DFT results

Formula, Symmetry, Method, Result
C6H6N4O3Pb, P-1, r2SCAN+rVV10, 44 component of the elastic stiffness tensor in Voigt notation 16.2 GPa; 55 component of the elastic stiffness tensor in Voigt notation 10.2 GPa; 66 component of the elastic stiffness tensor in Voigt notation 10.3 GPa; 14 component of the elastic stiffness tensor in Voigt notation -3.4 GPa; 15 component of the elastic stiffness tensor in Voigt notation 1.9 GPa; 16 component of the elastic stiffness tensor in Voigt notation 2.7 GPa
Y2Pt6Si, C2/m, r2SCAN, 46 component of the elastic stiffness tensor in Voigt notation 0.0 GPa
rock salt holmium monosulfide, -, r2SCAN, 11 component of the elastic stiffness tensor in Voigt notation 266 GPa; 12 component of the elastic stiffness tensor in Voigt notation 29.0 GPa; 44 component of the elastic stiffness tensor in Voigt notation 25.4 GPa
ordered ZnGa0.75Al0.25, C2/m, r2SCAN, 11 component of the elastic stiffness tensor in Voigt notation 111 GPa; 12 component of the elastic stiffness tensor in Voigt notation 54.7 GPa; 13 component of the elastic stiffness tensor in Voigt notation 58.1 GPa; 22 component of the elastic stiffness tensor in Voigt notation 127 GPa; 23 component of the elastic stiffness tensor in Voigt notation 39.5 GPa; 33 component of the elastic stiffness tensor in Voigt notation 98.8 GPa
Zr4O, R-3, r2SCAN, 15 component of the elastic stiffness tensor in Voigt notation -1.8 GPa
Ag2VO2(AsO4), P-1, r2SCAN, 45 component of the elastic stiffness tensor in Voigt notation -6.8 GPa; 46 component of the elastic stiffness tensor in Voigt notation 5.9 GPa; 56 component of the elastic stiffness tensor in Voigt notation -5.0 GPa
Os4Al13, C2/m, r2SCAN, 44 component of the elastic stiffness tensor in Voigt notation 89.2 GPa; 55 component of the elastic stiffness tensor in Voigt notation 81.9 GPa; 66 component of the elastic stiffness tensor in Voigt notation 77.5 GPa; 15 component of the elastic stiffness tensor in Voigt notation -20.4 GPa; 25 component of the elastic stiffness tensor in Voigt notation -21.6 GPa; 35 component of the elastic stiffness tensor in Voigt notation 31.5 GPa
Mg2NiIr, Fm-3m, r2SCAN, 11 component of the elastic stiffness tensor in Voigt notation 174 GPa; 12 component of the elastic stiffness tensor in Voigt notation 105 GPa; 44 component of the elastic stiffness tensor in Voigt notation 95.6 GPa
TiSnO4, Cmmm, r2SCAN, 44 component of the elastic stiffness tensor in Voigt notation 95.6 GPa; 55 component of the elastic stiffness tensor in Voigt notation 132 GPa; 66 component of the elastic stiffness tensor in Voigt notation 42.8 GPa
Gd7O12, R-3, r2SCAN, 15 component of the elastic stiffness tensor in Voigt notation -22.7 GPa
MgTe2, Pnnm, r2SCAN+rVV10, 11 component of the elastic stiffness tensor in Voigt notation 92.4 GPa; 12 component of the elastic stiffness tensor in Voigt notation 28.8 GPa; 13 component of the elastic stiffness tensor in Voigt notation 21.4 GPa; 22 component of the elastic stiffness tensor in Voigt notation 78.1 GPa; 23 component of the elastic stiffness tensor in Voigt notation 27.1 GPa; 33 component of the elastic stiffness tensor in Voigt notation 61.7 GPa
indium telluride chloride, P2_1/c, r2SCAN+rVV10, 11 component of the elastic stiffness tensor in Voigt notation 27.6 GPa; 12 component of the elastic stiffness tensor in Voigt notation 15.3 GPa; 13 component of the elastic stiffness tensor in Voigt notation 5.5 GPa; 22 component of the elastic stiffness tensor in Voigt notation 37.5 GPa; 23 component of the elastic stiffness tensor in Voigt notation 12.0 GPa; 33 component of the elastic stiffness tensor in Voigt notation 38.9 GPa
CaAgF6, P-1, r2SCAN, 45 component of the elastic stiffness tensor in Voigt notation 1.5 GPa; 46 component of the elastic stiffness tensor in Voigt notation -1.4 GPa; 56 component of the elastic stiffness tensor in Voigt notation -9.7 GPa
LaPTe, Pnma, r2SCAN+rVV10, 11 component of the elastic stiffness tensor in Voigt notation 120 GPa; 12 component of the elastic stiffness tensor in Voigt notation 7.1 GPa; 13 component of the elastic stiffness tensor in Voigt notation 38.8 GPa; 22 component of the elastic stiffness tensor in Voigt notation 135 GPa; 23 component of the elastic stiffness tensor in Voigt notation 32.9 GPa; 33 component of the elastic stiffness tensor in Voigt notation 80.0 GPa
C14H4N4F6, P-1, r2SCAN+rVV10, 11 component of the elastic stiffness tensor in Voigt notation 17.6 GPa; 12 component of the elastic stiffness tensor in Voigt notation 6.1 GPa; 13 component of the elastic stiffness tensor in Voigt notation 13.5 GPa; 22 component of the elastic stiffness tensor in Voigt notation 43.3 GPa; 23 component of the elastic stiffness tensor in Voigt notation 5.2 GPa; 33 component of the elastic stiffness tensor in Voigt notation 19.2 GPa
Sr2InZrO6, P2_1/c, r2SCAN, 44 component of the elastic stiffness tensor in Voigt notation 59.6 GPa; 55 component of the elastic stiffness tensor in Voigt notation 52.7 GPa; 66 component of the elastic stiffness tensor in Voigt notation 65.9 GPa; 15 component of the elastic stiffness tensor in Voigt notation 0.3 GPa; 25 component of the elastic stiffness tensor in Voigt notation -3.6 GPa; 35 component of the elastic stiffness tensor in Voigt notation 2.9 GPa
HfAg5, C2/m, r2SCAN, 11 component of the elastic stiffness tensor in Voigt notation 164 GPa; 12 component of the elastic stiffness tensor in Voigt notation 110 GPa; 13 component of the elastic stiffness tensor in Voigt notation 77.7 GPa; 22 component of the elastic stiffness tensor in Voigt notation 133 GPa; 23 component of the elastic stiffness tensor in Voigt notation 109 GPa; 33 component of the elastic stiffness tensor in Voigt notation 132 GPa
Mg2Cr3VS8, R-3m, r2SCAN, 11 component of the elastic stiffness tensor in Voigt notation 141 GPa; 12 component of the elastic stiffness tensor in Voigt notation 65.8 GPa; 13 component of the elastic stiffness tensor in Voigt notation 56.4 GPa; 33 component of the elastic stiffness tensor in Voigt notation 149 GPa; 44 component of the elastic stiffness tensor in Voigt notation 16.1 GPa; 14 component of the elastic stiffness tensor in Voigt notation 6.8 GPa
Ba2CaBi2, Cmc21, r2SCAN+rVV10, 44 component of the elastic stiffness tensor in Voigt notation 12.1 GPa; 55 component of the elastic stiffness tensor in Voigt notation 19.8 GPa; 66 component of the elastic stiffness tensor in Voigt notation 21.2 GPa
ordered Ga0.7Al0.3, P-1, r2SCAN, 44 component of the elastic stiffness tensor in Voigt notation 19.6 GPa; 55 component of the elastic stiffness tensor in Voigt notation 17.1 GPa; 66 component of the elastic stiffness tensor in Voigt notation 19.3 GPa; 14 component of the elastic stiffness tensor in Voigt notation 5.2 GPa; 15 component of the elastic stiffness tensor in Voigt notation 0.9 GPa; 16 component of the elastic stiffness tensor in Voigt notation -1.5 GPa
K2NdP2S7, P2_1/c, r2SCAN+rVV10, 46 component of the elastic stiffness tensor in Voigt notation 1.6 GPa
Yb2Au, Pnma, r2SCAN, 44 component of the elastic stiffness tensor in Voigt notation 19.6 GPa; 55 component of the elastic stiffness tensor in Voigt notation 13.7 GPa; 66 component of the elastic stiffness tensor in Voigt notation 26.6 GPa
Mn3Ti(PO4)4, Pm, r2SCAN+U, 44 component of the elastic stiffness tensor in Voigt notation 27.4 GPa; 55 component of the elastic stiffness tensor in Voigt notation 44.6 GPa; 66 component of the elastic stiffness tensor in Voigt notation 24.8 GPa; 15 component of the elastic stiffness tensor in Voigt notation -1.7 GPa; 25 component of the elastic stiffness tensor in Voigt notation 2.6 GPa; 35 component of the elastic stiffness tensor in Voigt notation -14.2 GPa
C8H14ClNO, P2_1, r2SCAN+rVV10, 44 component of the elastic stiffness tensor in Voigt notation 2.4 GPa; 55 component of the elastic stiffness tensor in Voigt notation 8.1 GPa; 66 component of the elastic stiffness tensor in Voigt notation 4.2 GPa; 15 component of the elastic stiffness tensor in Voigt notation -1.1 GPa; 25 component of the elastic stiffness tensor in Voigt notation 0.4 GPa; 35 component of the elastic stiffness tensor in Voigt notation -1.4 GPa
Sc5In2Al, I4/mmm, r2SCAN, 11 component of the elastic stiffness tensor in Voigt notation 116 GPa; 12 component of the elastic stiffness tensor in Voigt notation 27.6 GPa; 13 component of the elastic stiffness tensor in Voigt notation 63.1 GPa; 33 component of the elastic stiffness tensor in Voigt notation 85.6 GPa; 44 component of the elastic stiffness tensor in Voigt notation 61.8 GPa; 66 component of the elastic stiffness tensor in Voigt notation 44.9 GPa
TaMn4Ga, F-43m, r2SCAN, 11 component of the elastic stiffness tensor in Voigt notation 226 GPa; 12 component of the elastic stiffness tensor in Voigt notation 86.0 GPa; 44 component of the elastic stiffness tensor in Voigt notation 90.0 GPa
CrZrSe3, R-3, r2SCAN, 11 component of the elastic stiffness tensor in Voigt notation 113 GPa; 12 component of the elastic stiffness tensor in Voigt notation 41.5 GPa; 13 component of the elastic stiffness tensor in Voigt notation 53.1 GPa; 33 component of the elastic stiffness tensor in Voigt notation 127 GPa; 44 component of the elastic stiffness tensor in Voigt notation 45.6 GPa; 14 component of the elastic stiffness tensor in Voigt notation -6.2 GPa
K3PtH5, P4/mbm, r2SCAN, 11 component of the elastic stiffness tensor in Voigt notation 30.6 GPa; 12 component of the elastic stiffness tensor in Voigt notation 11.7 GPa; 13 component of the elastic stiffness tensor in Voigt notation 13.2 GPa; 33 component of the elastic stiffness tensor in Voigt notation 42.6 GPa; 44 component of the elastic stiffness tensor in Voigt notation 8.8 GPa; 66 component of the elastic stiffness tensor in Voigt notation 15.3 GPa
CaCrP2O7, P-1, r2SCAN+U, 24 component of the elastic stiffness tensor in Voigt notation -13.6 GPa; 25 component of the elastic stiffness tensor in Voigt notation 21.2 GPa; 26 component of the elastic stiffness tensor in Voigt notation 31.1 GPa; 34 component of the elastic stiffness tensor in Voigt notation -7.3 GPa; 35 component of the elastic stiffness tensor in Voigt notation -1.7 GPa; 36 component of the elastic stiffness tensor in Voigt notation -10.2 GPa
Zr6In5Al, Immm, r2SCAN, 44 component of the elastic stiffness tensor in Voigt notation 86.2 GPa; 55 component of the elastic stiffness tensor in Voigt notation 57.8 GPa; 66 component of the elastic stiffness tensor in Voigt notation 86.2 GPa
Ba2AuSn2, C2/m, r2SCAN, 44 component of the elastic stiffness tensor in Voigt notation 26.5 GPa; 55 component of the elastic stiffness tensor in Voigt notation 21.2 GPa; 66 component of the elastic stiffness tensor in Voigt notation 14.2 GPa; 15 component of the elastic stiffness tensor in Voigt notation -4.9 GPa; 25 component of the elastic stiffness tensor in Voigt notation -0.9 GPa; 35 component of the elastic stiffness tensor in Voigt notation -6.3 GPa
SrLa5Bi6, C2/m, r2SCAN+rVV10, 44 component of the elastic stiffness tensor in Voigt notation 37.7 GPa; 55 component of the elastic stiffness tensor in Voigt notation 37.3 GPa; 66 component of the elastic stiffness tensor in Voigt notation 25.3 GPa; 15 component of the elastic stiffness tensor in Voigt notation -17.3 GPa; 25 component of the elastic stiffness tensor in Voigt notation 17.6 GPa; 35 component of the elastic stiffness tensor in Voigt notation -0.1 GPa